According to r2SCAN meta-GGA, an O atom (bonded to 3 In; 3.78 Å from the defect) at an O vacancy holding two H (charge +2; as one H on metal and a hydroxyl; the missing O was bonded to 2 In, 1 Ga and 1 Zn; nearest metals Zn at 1.8 Å, Ga at 1.9 Å, In at 2.8 Å, In at 2.8 Å and In at 3.2 Å) in amorphous In-Ga-Zn oxide (In:Ga:Zn = 3:2:1) (remark: such values missed their lab check; a learned potential made the glass) has a quadrupole coupling C_Q of ¹⁷O of 5.01 MHz and a field-gradient asymmetry η of 0.44.
At the r2SCAN+rVV10 level, one F atom on free-standing monolayer 1H-MoS2 with two S vacancies, one in each face and as close as they can be (at the transition state for passing through) (remark: bonds of the sheet break open) shows a net spin moment of 1 μB, a size of the largest atomic moment that opposes the main one (in its PAW sphere) of 0.98 μB and a size of the largest atomic moment (in its PAW sphere) of 1.11 μB.
According to LAK on r2SCAN geometries, an O atom (bonded to 3 Ga; 3.19 Å from the defect) at an O vacancy (charge +2; the missing O was bonded to 3 Ga; nearest metals Ga at 1.9 Å, Ga at 2.6 Å, Ga at 2.8 Å, Ga at 3.0 Å and Ga at 3.0 Å) in amorphous Ga-Zn-O with Ga:Zn = 5:1 (remark: such values missed their lab check; a learned potential made the glass; includes a lasting rearrangement of the glass) has a quadrupole coupling C_Q of ¹⁷O of 4.75 MHz.
According to LAK on r2SCAN geometries, an O atom (bonded to 2 In and 1 Ga; 3.40 Å from the defect) at interstitial H (charge +1; as a hydroxyl; nearest metals In at 2.7 Å, In at 2.7 Å, In at 2.8 Å, Ga at 3.0 Å and Ga at 3.4 Å) in amorphous In-Ga-O with In:Ga = 1:1 (remark: such values missed their lab check; a learned potential made the glass) has a quadrupole coupling C_Q of ¹⁷O of 5.16 MHz.
At the r2SCAN meta-GGA level, PtSi (Pnma, no. 62) (MnP-type structure, axes b < a < c, in tension along [100], other stresses relaxed) (remark: in r2SCAN the structure is unstable, or nearly so, even before it's strained) shows a transverse strain (along [010], at 1% tensile strain) of -0.4 %, a transverse strain (along [010], at 2.5% tensile strain) of -1.0 %, a transverse strain (along [010], at 5% tensile strain) of -2.0 %, a transverse strain (along [010], at 7.5% tensile strain) of -3.1 %, a transverse strain (along [010], at 10% tensile strain) of -4.0 % and a transverse strain (along [010], at 11.5% tensile strain) of -4.5 %.
At the rev-vdW-DF2 level, *CF<sub>3</sub> → *CF<sub>2</sub> + *F over Ir(100) (remark: not checked against measurements) shows a reaction energy (each species adsorbed separately) of -0.39 eV.
At the r2SCAN meta-GGA level, a metal with a share of the trapped electrons at interstitial H (charge -1; with two electrons trapped on metals) in amorphous In-Ga-Zn-O (In:Ga:Zn = 1:4:1) (remark: such values missed their lab check; a learned potential made the glass; some sites may ionize in a larger cell; most sites include a lasting rearrangement of the glass; most sites are probably less stable than at charge +1) shows a size of the quadrupole coupling C_Q of ⁷¹Ga (mean over 17 sites where that is Ga) of 22.5 MHz, a size of the quadrupole coupling C_Q of ⁷¹Ga (lowest of 17 sites where that is Ga) of 10.3 MHz, a size of the quadrupole coupling C_Q of ⁷¹Ga (highest of 17 sites where that is Ga) of 34.3 MHz and a scatter (1σ) of the size of the quadrupole coupling C_Q of ⁷¹Ga (over 17 sites where that is Ga) of 7.1 MHz.
At the HSE06 hybrid DFT level, the H<sub>i</sub>–O<sub>As</sub> complex in GaAs (charge +1, spin 1/2, about Cs symmetry, nucleus: Ga with 4 As at 2.45 Å, 3.93 Å from the atom with the most spin, mean of 2 alike) (remark: this charge is never the stable one; the isotropic part lacks core polarization) shows an isotropic ⁶⁹Ga hyperfine coupling a of 78.2 MHz and an axial ⁶⁹Ga hyperfine coupling b (A∥ = a + 2b) of 5.67 MHz.
According to r2SCAN meta-GGA, an In atom (bonded to 5 O; 3.71 Å from the defect) at interstitial H (charge -1; as H on metal; nearest metals Zn at 1.6 Å, In at 1.9 Å, Ga at 2.8 Å, In at 2.9 Å and Ga at 3.0 Å) in amorphous In-Ga-Zn-O (In:Ga:Zn = 4:1:1) (remark: not checked against measurements; a learned potential made the glass; usually not the lowest form at this charge; includes a lasting rearrangement of the glass; without the cell's charged background, about 0.2 eV higher per unit of positive charge; with the core hole its sign may differ) has an initial-state In 1s binding-energy shift (relative to its element's mean in the defect-free film) of -0.01 eV and an initial-state In 1s binding-energy shift (relative to the same atom without the defect) of -0.10 eV.
According to r2SCAN molecular dynamics, one impact of a neutral 35 eV Ar atom on bare amorphous Al<sub>2</sub>O<sub>3</sub> (incident along the normal, aimed at a point 0.1 Å from the highest atom, which is O, on a line that passes 0.10 Å from O at the top and 1.49 Å from Al 0.5 Å below the top, slab at 0 K, depths below the host's highest atom, negative above it) (remark: one trajectory, not a mean; a learned potential made the glass) has a distance from the projectile to its nearest atom (at 43.5 fs) of 2.13 Å, a distance from the projectile to its nearest atom (at 74.4 fs) of 2.40 Å, a distance from the projectile to its nearest atom (at 156.5 fs) of 2.59 Å, a distance from the projectile to its nearest atom (at 224.1 fs) of 2.92 Å, a distance from the projectile to its nearest atom (at 256.2 fs) of 3.44 Å and a distance from the projectile to its nearest atom (at 321.8 fs) of 4.19 Å.
At the RPBE level, a near-interfacial As DB backed by one Al and two Ga in the Al<sub>2</sub>O<sub>3</sub>/GaAs(001) heterostructure (As-terminated substrate) (1.0 Å into the GaAs from interface 2, the lower As-terminated (001) face of GaAs against Al2O3, total charge 0, reaction: As-H + H2O → As-OH + H2) (remark: one path at one site in one model; more than one step, with one saddle converged; not checked against measurements) shows an energy of the transition state relative to the neutral passivated site alone and H2O in the gas of 3.26 eV.
At the TASK level, interstitial H at the interfaces of Si<sub>3</sub>N<sub>4</sub> on both polar surfaces of Al<sub>0.25</sub>Ga<sub>0.75</sub>N (2.0 Å into the amorphous Si3N4 from interface 2, the N face, (000-1), of Al0.25Ga0.75N against Si3N4, bonded to 1 N at charge +1, bonded to 1 N at charge -1) (remark: one site in one model; a metastable level in HSE06; includes a wider rearrangement of the stack; the defect moves or rebonds away from this site; the H stays a proton, with its electrons on the stack's own atoms; not converged with the cell's size; the same calculation in HSE06 missed its lab check) shows a transition level above valence band of Al0.25Ga0.75N (0/-1) of 0.82 eV.